Calculated properties

We ran DFT (PBEsol) on the point defect Ag_Pt in PdPtSi (I-4m2, no. 119) (1-in-8 replacement) and found that its DOS within ~0.4 eV of EF is 0.433 states/eV per atom.
We ran DFT-LDA on the point defect Va_Sc[0] (site 1 of 2) in AlGaO6Sc2 (R3, no. 146) (40 atoms per supercell) and found that its total magnetization of the cell is 2.999 μ_B and its largest on-site spin moment is 0.315 μ_B.
We ran AM05 on NiPtV(001) (C2/c, no. 15) (8.5 Å slab) (remark: doubtful: it includes the strain energy of another functional's geometry) and found that its specific surface energy is 2.37 J/m2.
We ran DFT (PBE) on Pt2GeSi (Pmc21) and found that its a is 3.691 Å, its b is 6.101 Å, its unit-cell edge length c is 5.738 Å, its density is 12.62 g/cm^3, its mean NN distance is 2.450 Å and its shortest interatomic contact is 2.405 Å.
We ran DFT (PBEsol) on Al3AsIn5P7 (Cm, no. 8) and found that its ΔHf is -0.32 eV atom⁻¹.
We ran DFT (PBE) on BaNi2P2(101) (I4/mmm, no. 139) (11.3 Å slab) and found that its work function is 4.15 eV.
We ran DFT (PBE) on As2LuSc (P4/mmm, no. 123) and found that its cell volume per atom is 22.0 Å³/atom.
When CCdSiTe(11-20) (R3m, no. 160) (5.8 Å slab) is calculated with DFT (PBEsol), the ionization energy is 5.20 eV.
When GeHf2(101) (I4/mcm, no. 140) (4.1 Å slab) is calculated with DFT (PBEsol), the specific surface energy is 2.14 J/m2.
We ran SevenNet-l3i5 (machine-learned potential) on NiSi2Ti (Pmn21, no. 31) and found that its cell volume per atom is 13.3 Å³/atom.
When AlAsGa2Sb2(100) (Imm2, no. 44) (4.3 Å slab) is calculated with DFT (PBE), the ionization energy is 4.94 eV.
When CuInSTe(11-20) (R3m, no. 160) (6.3 Å slab) is calculated with DFT (PBEsol), the conduction band minimum below the vacuum level is 4.74 eV.
We ran PET-MAD-S 1.6 (machine-learned potential) on CNbTi (P3m1, no. 156) (remark: doubtful: the cell is unstable against strain in DFT) and found that its bulk modulus is 166 GPa.
When a neutral P vacancy (site 2 of 3) in a sheet of AsP (36-atom cell) is calculated with DFT (PBEsol), the thickness excluding van der Waals radii is 2.826 Å, the average displacement of first-nearest-neighbor atoms away from the defect site is -0.414 Å and the maximum host-atom displacement Δr_max is 1.612 Å.
When L10 GaMn(110) (P4/mmm, no. 123) (9.6 Å slab) is calculated with DFT (PBE), the DOS within ~0.2 eV of EF is 0.660 states/eV per atom, the spin polarization ratio near the Fermi energy is -14.02 % and the largest on-site spin moment is 3.153 μ_B.
We ran r2SCAN meta-GGA on the (010) surface of SnPbSTe (Cm) (6.6 Å film) (remark: doubtful: it includes the strain energy of another functional's geometry) and found that its specific surface energy is 0.38 J/m2.
We ran DFT (PBE) on O3Sc2(0001) (R-3c, no. 167) (4.8 Å slab) and found that its conduction band minimum below the vacuum level is 1.53 eV.
We ran GW (G₀W₀@PBEsol) on HfTiSi2O8 (Imm2) and found that its calculated VBM–CBM gap is 3.95 eV.
We ran vdW-DF2 on O3SSr(010) (P21/m, no. 11) (10.5 Å slab) and found that its specific surface energy is 0.76 J/m2.
We ran MACE-MPA-0+D3(BJ) (machine-learned potential) on HfO8SiTiZr (I-4m2, no. 119) and found that its cell volume per atom is 11.7 Å³/atom.
We ran DFT-LDA on the point defect Va_Al[0] (site 2 of 4) in ordered In0.2Al0.8P (Cm, no. 8) (30 atoms per supercell) (remark: doubtful: the moment doesn't fit the electron count, so bands are partly filled on this k-mesh) and found that its calculated largest spacing between adjacent energy levels near the Fermi level is 0.958 eV and its calculated HOMO-LUMO gap is 0.000 eV.
We ran MACE-MPA-0+D3(BJ) (machine-learned potential) on Al4As3O16P (I-4, no. 82) and found that its cell volume per atom is 16.2 Å³/atom.
We ran MS2 on the point defect Ga_Si (site 5 of 7) in ordered Ge0.3Si0.7 (Cm, no. 8) (1-in-21 replacement) and found that its calculated largest spacing between adjacent energy levels near the Fermi level is 0.690 eV and its calculated HOMO-LUMO gap is 0.000 eV. Measurements on Ge0.3Si0.7 (alloy, amorphous) find an optical gap of 1.5 eV (film, hydrogenated (a-Si1-xGex:H)).
We ran r²SCAN+rVV10 on ordered MgS0.8Te0.2(100) (I-4m2, no. 119) (6.2 Å slab) and found that its conduction band minimum below the vacuum level is 2.88 eV.
When B20 MnSi (P213, no. 198) is calculated with DFT-LDA (remark: doubtful: it includes the strain energy of another functional's geometry), the ΔHf is -0.55 eV atom⁻¹. Experimentally, MnSi (P213) has a formation enthalpy of -14.48 kcal/mol (298 K).
We ran PET-OMat-S (machine-learned potential) on WMoO6 (Pc) and found that its bulk modulus is 65 GPa.
When CdCsF3 (R-3m, no. 166) (+3% biaxial strain in the (111) plane, indexed on the ordered cell) is calculated with DFT (PBE), the a is 6.640 Å and the unit-cell edge length c is 7.686 Å.
We ran DFT (PBEsol) on the point defect F_O (site 4 of 6) in La3O6Y (P3m1, no. 156) (1-in-18 replacement) and found that its a is 3.850 Å, its unit-cell edge length c is 11.99 Å, its ⟨dNN⟩ (dopant site, 4-fold coordination) is 2.459 Å and its relative change in volume per atom is 0.394 %.
We ran DFT (PBEsol) on a neutral O vacancy (next to 2 Nb) in Sr2NbTiO6 (P4/mmm) (30-atom cell) and found that its DOS within ~0.4 eV of EF is 0.271 states/eV per atom.
When the point defect Te_Br (4-fold site) in AgBr2Cs (P21/m, no. 11) (1-in-16 replacement) is calculated with BLYP (remark: doubtful: it includes the strain energy of another functional's geometry), the substitution energy is 1.83 eV.
When GaInO6Sc2 (Cm, no. 8) is calculated with r2SCAN meta-GGA (remark: doubtful: it includes the strain energy of another functional's geometry), the ΔHf is -2.82 eV atom⁻¹.
We ran MACE-MPA-0 (machine-learned potential) on a neutral N vacancy in CdZnC4N4S4 (I-4) (28-atom cell, from the pure elements) (remark: doubtful: it relaxed to a cell whose proportions differ from the given one's by over 8%) and found that its defect formation energy is 2.16 eV.